First-principles data

strained cells' stresses (r2SCAN) run on MgZnAsI [P-3m1], temperature: 900, bands: hse06, carriers: holes, doping: 19 finished: longitudinal modulus, as AMSET was given it = 41 GPa
r²SCAN run on SmAc3Be4O10 [P1] finished: bulk modulus = 146 GPa
r2SCAN+rVV10 run on CdIn2PbP4 [I-4], (100) slab (remark: may be polar) finished: surface energy = 0.87 J/m²
Meep, on r2SCAN with the gap of HSE06 run on OsGaAl [Fdd2], gap: HSE06, wavelength: 310, period: 100, width: 30, height: 150 finished: wire-grid extinction ratio at 310 nm = 49.1 dB, wire-grid transmittance at 310 nm = 46 %
r²SCAN run on CuAl2S4 [Fd-3m] finished: width of the clear window above the lowest plasmon = 3.00 eV, width of the hyperbolic range of photon energy = 0.00 eV, chroma C* = 16, lightness L* = 33, redness a* = 0.00, yellowness b* = -16
r²SCAN run on Ti6Os5Hg [P4/mmm] finished: shear modulus = 114 GPa, Young's modulus = 292 GPa
r2SCAN with the gap of HSE06, with independent particles run on ScSiTe3 [R-3] finished: film's extinction coefficient k at 365 nm = 1.05, film's refractive index n at 365 nm = 3.48
r2SCAN+rVV10 run on Cd4Mn5SbTe8 [I-4m2] finished: shear modulus = 8 GPa, Young's modulus = 22 GPa